DFT results

ωB97X-D3(BJ) predicts that gaseous ScCp2Br⁺ (doublet, cation of: bromobis(cyclopentadienyl)scandium) has a smallest scandium–carbon internuclear separation (central atom to ligand) of 2.387 Å, a longest Sc(center)–C(ligand) distance of 2.530 Å, a Sc–Br separation of 2.438 Å, a smallest angle between the Sc–Br and Sc–Cp vectors of 103 deg, a widest Br-Sc-Cp bond angle of 124 deg and a Cp(centroid)–Sc–Cp(centroid) angle of 132 deg.